formula	symmetry	system	functional	computed band gap [eV]
W₂TiCuAl₈	P312	-	DFT (r2SCAN)	0.00
NbRu₂In	R3̄m	with the lattice vectors of CrRu₂In	optB88-vdW	0.00
Sr₂Au	Fm3̄m	with the lattice vectors of Ba₂Au	hybrid DFT (HSE06)	0.00
CdHgZn₂S₄	I4̄	-	hybrid DFT (HSE06)	2.06